Simulation summary

DFT-HSE06 run on In4GaAlN6 (P3), neutral O interstitial (O_i), 36-atom simulation cell finished: calculated width of the largest electronic gap close to EF = 1.642 eV, calculated highest occupied to lowest unoccupied eigenvalue gap = 1.642 eV